{"compound": "SnSTe", "space_group": "Pm", "system": "Pm order with 63% unlike pairs", "method": "OFR2", "remark": "doubtful: it includes the strain energy of another functional's geometry", "energy per atom referenced to the Aem2 atomic arrangement [meV atom⁻¹]": -54.41}